Computed values

Calculations on ScTiO3 (space group R-3c) with MACE-MPA-0 (machine-learned potential) yield a lowest optical phonon at the zone centre (negative if imaginary) of -255.8 cm⁻¹. With rev-vdW-DF2, we obtain for ScB2N3 (space group P-6m2) a formation energy of 0.2 eV per atom. Calculations on lanthanum lutetium oxide (space group No. 156) with GGA-PBE yield a lowest optical phonon at the zone centre (negative if imaginary) of 93.94 cm⁻¹. With optB86b-vdW, we obtain for the silver magnesium gallium selenide AgMg2GaSe4 (space group No. 31) ((010) in-plane biaxial strain of +2.4%) a hole mass (harmonic mean over directions) of 0.445 m_e.